{"compound": "W3S2Se2Te2", "space_group": "P3m1, no. 156", "system": "P = 1.5 GPa", "method": "rev-vdW-DF2", "average volume per atom [Å^3/atom]": 21.1}